| compound | space group | method | absolute value of eQV_zz/h at the strontium nucleus [MHz] | highest Sr NQR frequency [MHz] | Fe-site Vzz [×10²¹ V/m²] | ηQ(Fe) |
|---|---|---|---|---|---|---|
| LiSrFeF₆ | #14 | r2SCAN+U | 13.8 | 2.30 | 0.99 | 0.85 |